Calculated properties

Compound & Symmetry & Case & Functional & Remark & Result \\
\hline
SrLa2Ni9 & R-3m & - & BEEF-vdW & - & density of states within about 0.4 eV of the Fermi level 0.912 states/eV per atom; spin polarisation near the Fermi level -14.62 %; largest spin moment on one atom 0.194 μB \\
AgCu9 & Cmmm & neutral Ag vacancy, 50-atom cell & r²SCAN+SOC & - & density of states within about 0.4 eV of the Fermi level 0.277 states/eV per atom \\
Zr3Nb5C4N4 & P1 & neutral point defect C_{N} (site 2 of 4), supercell of 32 atoms & DFT-PBEsol & - & density of states within about 0.4 eV of the Fermi level 0.338 states/eV per atom \\
HfZr3WC5 & R3m & - & r²SCAN+SOC & doubtful: the cells may differ in a second way, such as a distortion that only some of them made, so their differences needn't come from the stated change & density of states within about 0.4 eV of the Fermi level 0.212 states/eV per atom \\